Calculations on the band of the antisymmetric deformation of CH3 bonded to Si (10 modes per cell) at the reacting site after the step O-H* + SiMe3(NMe2) → O-SiMe3* + HNMe2 on α-cristobalite SiO2(101) with 2.4 OSiMe3 and 2.4 OH per nm² (1.6 nm² cell) with r²SCAN+rVV10 (remark: such values missed their lab check in r2SCAN+rVV10; one of several forms of this termination; the product may have lower forms) yield a position of the band's lowest-lying mode in the harmonic approximation of 1425 1/cm, an ω_harm (highest mode of the band) of 1462 1/cm, a harmonic vibrational wavenumber for light polarised along the surface normal of 1452 1/cm and a harmonic frequency for in-plane polarization of 1442 1/cm.

With r²SCAN+rVV10, we obtain for the band of the C-H stretch of CH bonded to two C (4 modes per cell) at the reacting site after the step Si-H* + CoCp2 → Si-C5H5* + CoH(C5H5) on Si(100)-(2×1), with one H on each dimer atom (1.2 nm² cell) (remark: the product may have lower forms) a position of the band's lowest-lying mode in the harmonic approximation of 3182 1/cm and an ω_harm (highest mode of the band) of 3212 1/cm.

With r²SCAN+rVV10, we obtain for the band of the bend of CH bonded to two C and Ru (the 4th highest in wavenumber of 4 such; 5 modes per cell) at the reacting site after the step N-H* + RuCp2 → N-Ru(C5H5)* + CpH on (0001) surface of β-Si₃N₄ bearing 6.0 NH₂ and 6.0 NH per square nanometer (A_cell = 1.5 nm²) (remark: such values missed their lab check in r2SCAN+rVV10; the product may have lower forms) a position of the band's lowest-lying mode in the harmonic approximation of 802 1/cm, an ω_harm (highest mode of the band) of 882 1/cm, a harmonic vibrational wavenumber for light polarised along the surface normal of 845 1/cm and a harmonic frequency for in-plane polarization of 860 1/cm.